Simulation summary

Calculations on an antiparallel bilayer of H-WTe2 on H-MoTe2 sliding from AbA BaB to AbA CbC stacking (sites lettered from the bottom, anions in capitals, strained to a common lattice) with optB86b-vdW (remark: not checked against measurements) yield a unit-cell parameter of 3.523 angstrom, a change in the electrostatic potential step (top vacuum minus bottom vacuum) of -2.6 mV and a reversible 2D polarisation P⊥ (half the absolute change in perpendicular dipole moment per unit area) of 0.012 pC/m. With optB86b-vdW, we obtain for a 5-layer stack of MoS2 in AbA CaC BcB CaC AcA stacking (sites lettered from the bottom, anions in capitals) (remark: not checked against measurements) a cell parameter a (kept at the isolated-layer value) of 3.161 angstrom, a binding energy per interface between layers of 25.26 meV Å⁻², a potential step (top vacuum minus bottom vacuum) of 59.4 mV and an out-of-plane polarization P_2D (positive upward) of 0.526 pC/m. Calculations on a 0°-aligned WS2 bilayer undergoing interlayer slip from AbA-BcB to AbA-CaC stacking (at +4% biaxial strain, sites lettered from the bottom, anions in capitals) with r²SCAN+rVV10 (remark: not checked against measurements) yield an a (constrained to the lattice constant of an identically strained monolayer) of 3.300 angstrom, a change in the electrostatic potential step (top vacuum minus bottom vacuum) of 130.8 mV, a reversible 2D polarisation P⊥ (half the absolute change in perpendicular dipole moment per unit area) of 0.579 pC/m, a binding energy per area between adjacent layers of 20.50 meV Å⁻², an energy barrier to lateral sliding of the layers of 16.09 meV per unit cell and a lateral sliding barrier divided by the in-plane cell area of 1.706 meV Å⁻². With rev-vdW-DF2, we obtain for a stack of α-In2Se3 (fourfold side down), α-In2Se3 (fourfold side up) and α-In2Se3 (fourfold side down) (bottom to top) in AbBcA CaBbC AbBcA stacking (sites lettered from the bottom, anions in capitals) (remark: not checked against measurements) a cell parameter a (kept at the isolated-layer value) of 4.057 angstrom, a binding energy per interface between layers of 16.32 meV Å⁻², a potential step (top vacuum minus bottom vacuum) of -1166.3 mV and an out-of-plane polarization P_2D (positive upward) of -10.327 pC/m. With rev-vdW-DF2, we obtain for AbA CaC AbA CaC AbA-stacked 5-layer WSe2 (sites lettered from the bottom, anions in capitals) (remark: not checked against measurements) a cell parameter a (kept at the isolated-layer value) of 3.299 angstrom, a binding energy per interface between layers of 22.47 meV Å⁻², a potential step (top vacuum minus bottom vacuum) of 0.0 mV and an out-of-plane polarization P_2D (positive upward) of 0.000 pC/m. With optB86b-vdW, we obtain for a stack of two identically oriented BN monolayers gliding from the Ab Bc to the Ab Ca arrangement (under a vertical pressure of 4 GPa, sites lettered from the bottom, anions in capitals) (remark: not checked against measurements) a cell parameter a (kept at the isolated-layer value) of 2.510 angstrom, a change in the electrostatic potential step (top vacuum minus bottom vacuum) of -499.5 mV, a reversible 2D polarisation P⊥ (half the absolute change in perpendicular dipole moment per unit area) of 2.211 pC/m, a monolayer C11^2D of 289.3 N/m and a monolayer C12^2D of 63.8 N/m. Calculations on a MoS2/WS2/MoS2 trilayer with a 3R-type lower interface and a 2H-type upper interface (AbA BcB CbC) (sites lettered from the bottom, anions in capitals, strained to a common lattice) with rev-vdW-DF2 (remark: not checked against measurements) yield a unit-cell parameter of 3.166 angstrom, a binding energy per interface between layers of 22.56 meV Å⁻², a potential step (top vacuum minus bottom vacuum) of -60.5 mV and an out-of-plane polarization P_2D (positive upward) of -0.536 pC/m. With optB86b-vdW, we obtain for an antiparallel bilayer of SnS2 on GaS sliding from AbbA BaC to AbbA CbA stacking (sites lettered from the bottom, anions in capitals, strained to a common lattice) (remark: not checked against measurements) a unit-cell parameter of 3.628 angstrom, a change in the electrostatic potential step (top vacuum minus bottom vacuum) of 11.7 mV and a reversible 2D polarisation P⊥ (half the absolute change in perpendicular dipole moment per unit area) of 0.052 pC/m.